First-principles data

SrHSBr (space group P63mc, #186), (11-20) slab, 4.7 Å slab by GGA-PBEsol => surface energy σ 0.27 J m-2
CuK4RbSb2 (space group R-3m, #166) by r²SCAN => calculated smallest valence-to-conduction band gap at the same k-point 1.490 eV
Li2AgNaBa4Te4F4 (space group I-42m, #121) by r²SCAN => hole effective mass m_h* harmonically averaged over directions 0.723 m0, energy of mixing ΔE_mix (reference states: Ba2AgLiTe2F2 and Ba2NaLiTe2F2, both in space group P-4m2) 2.335 meV/atom
RhZnF6 (space group R-3, #148), (10-10) slab, 7.2 Å slab by GGA-PBEsol => electronic density of states near the Fermi level (within about 0.2 eV) 0.660 states/eV per atom, electron spin polarization in an energy window around E_F -94.80 %, largest on-site spin moment 0.641 μ_B